## orthorhombic Sr7BiCu24O32 [Pmm2, No. 25]
a learned potential, on a structure that the potential relaxed and DFT didn't results
equilibrium volume V0 from ML force field relaxation only (no DFT relaxation): 13.05 Å³ per atom
E_f (MLIP energy and geometry, not DFT-relaxed): -1.251 eV atom⁻¹
ML-potential decomposition energy (negative if stable, structure relaxed by the potential and not by DFT): 59 meV/atom

## hexagonal Al3TaN4 [P63mc, No. 186]
r2SCAN results
net spin moment: 0.00 μB/atom

## trigonal Ba3TeS2 [P-3m1, No. 164]
r²SCAN+rVV10 results
modulus of elasticity in shear: 23 GPa
Young's modulus (Y): 59 GPa

## LiYS2 [R-3m]
DD-r²SCANH with spin-orbit coupling results
difference between the lowest direct and fundamental band gaps (E_dir − Eg) in DD-r2SCANH: 1.14 eV

## NiAs-type MgSe [P63/mmc]
r²SCAN, harmonic results
lowest Γ-point optical phonon frequency (r2SCAN, negative if imaginary): 125 1/cm
r2SCAN maximum zone-center phonon frequency without the nonanalytic correction: 374 1/cm
lowest r2SCAN vibrational frequency among modes that double the unit cell (negative for an imaginary mode): 70 1/cm
r2SCAN imaginary soft-mode frequency (most negative value, 0 if none): 0 1/cm
r²SCAN maximum phonon frequency ω_max: 374 1/cm
r2SCAN phonon frequency averaged over all modes: 174 1/cm

## monoclinic RbZn3GaS5 [C2/c, No. 15]
r²SCANh results
volume: 22.4 Å³ per atom

## orthorhombic Ni3Hg2Sn [Fmm2, No. 42]
r2SCAN results
crystal density: 11.34 g cm⁻³
signed distance to the hull of all other phases (positive above): 87 meV/atom
cohesion energy: 3.03 eV atom⁻¹
total DOS at the Fermi energy: 0.43 per eV per atom

## hcp Co [P63/mmc], (0001) surface
RPBE results
ΔE_H (RPBE): -0.38 eV
ΔE_N (RPBE): -0.05 eV
hydrogen adsorption energy minus nitrogen adsorption energy calculated with the RPBE functional: -0.33 eV